| Crystal | Space group | System | Theory | Remark | Result |
|---|---|---|---|---|---|
| Lu<sub>3</sub>Y<sub>3</sub>NiCuGe<sub>4</sub> | #13 | - | DFT-r2SCAN | - | mean atomic volume 21.6 Å^3/atom |
| MgWN<sub>2</sub> | #11 | (111) face | r²SCAN+rVV10 | - | vacuum work function 3.03 eV |
| CuInTiS<sub>4</sub> | #91 | - | r²SCAN+rVV10 | - | density 4.39 g/cm3; decomposition energy ΔE<sub>d</sub> (compound minus competing phases) 9 meV/atom; cohesive energy (E<sub>coh</sub>) 4.43 eV atom⁻¹ |
| Nb<sub>5</sub>Ge<sub>3</sub>B | #140 | (001) face | DFT-r2SCAN | - | vacuum work function 3.90 eV |
| Ti8MoC6Sb2 | Cm | - | DFT-r2SCAN | - | density 5.75 g/cm3; decomposition energy ΔE<sub>d</sub> (compound minus competing phases) 22 meV/atom; cohesive energy (E<sub>coh</sub>) 6.33 eV atom⁻¹; Fermi-level density of states 0.43 per eV per atom |
| In<sub>4</sub>Ga<sub>3</sub>O<sub>9</sub>(AsO<sub>4</sub>) | #148 | (0001) face | r²SCAN+rVV10 | - | semi-local DFT electron affinity (EA) 8.23 eV; semilocal IP 10.52 eV |
| Ba<sub>2</sub>Sb<sub>2</sub>O<sub>5</sub> | #11 | - | DFT-r2SCAN | - | mean atomic volume 21.1 Å^3/atom |
| SmCo2P2 | #129 | - | DFT-r2SCAN | - | shear modulus of elasticity 93 GPa; elastic modulus 234 GPa |
| AgCuZnSiTe<sub>4</sub> | #7 | - | DFT-HSE06 | - | formation enthalpy -0.29 eV atom⁻¹ |
| CsZr<sub>3</sub>CoP<sub>2</sub>Se<sub>2</sub> | #156 | - | DFT-r2SCAN | the magnetic order is undecided | net magnetization 0.00 μB per atom |
| La<sub>2</sub>PdGa | #59 | - | DFT-r2SCAN | - | computed band gap 0.00 eV |
| CuGeSiP<sub>3</sub> | #9 | - | evGW0 from r²SCAN | - | minimum direct band gap (evGW0) 1.14 eV |
| La<sub>3</sub>GdW<sub>6</sub>O<sub>24</sub> | #1 | - | DFT-r2SCAN | the magnetic order is undecided | largest site-resolved magnetic moment 6.86 μ_B; magnetization 0.16 T; E(lowest non-FM order) − E(FM) 0.0 meV per magnetic atom |
| Cu3Ga2Al2 | P4/mmm | - | DFT-r2SCAN | - | bulk modulus 113 GPa |
| Ba<sub>2</sub>Ti<sub>4</sub>O<sub>7</sub>N | #139 | - | DFT-r2SCAN | - | γ (most stable face and termination) 0.47 J m⁻²; electron work function for the energetically most favorable surface orientation and termination 1.02 eV |
| Mo17TcS36 | #38 | - | HSE06+D3 | the magnetic order is undecided | largest site-resolved magnetic moment 0.45 μ_B; magnetization 0.01 T |
| HfAl | P4/mmm | - | DFT-r2SCAN | - | mean E<sub>vac</sub> for a set of vacancies 1.89 eV |
| Hg26O25(O3) | C2 | - | the study of doping limits (r²SCAN+rVV10, against HSE06's band edges) | - | n-type doping limit below the conduction band minimum 0.99 eV |
| Bi4Sb3Te | Pm | (100) surface | RPBE | - | γ<sub>surf</sub> 0.07 J m⁻² |
| CsCu<sub>2</sub>PaSe<sub>4</sub> | #38 | - | DFT-r2SCAN | - | computed band gap 0.00 eV |
| Ca<sub>2</sub>MgIr<sub>2</sub> | #127 | - | DFT-r2SCAN | - | density 7.59 g/cm3; decomposition energy ΔE<sub>d</sub> (compound minus competing phases) 115 meV/atom; cohesive energy (E<sub>coh</sub>) 4.35 eV atom⁻¹; Fermi-level density of states 0.46 per eV per atom |
| CaLu<sub>2</sub>ZrSeS<sub>5</sub> | #8 | - | an optimally tuned hybrid (PBE-based) | - | tuned percentage of short-range HF exchange 31.2 %; Wannier function spread (tuning orbital) 2.27 Å² |
| Rb<sub>2</sub>CdO<sub>2</sub> | #139 | - | the study of doping limits (r²SCAN, against HSE06's band edges) | - | n-type doping limit below the conduction band minimum -0.29 eV |
| ScIr<sub>2</sub>Si<sub>2</sub> | #139 | - | DFT-r2SCAN | - | formation enthalpy -1.06 eV atom⁻¹ |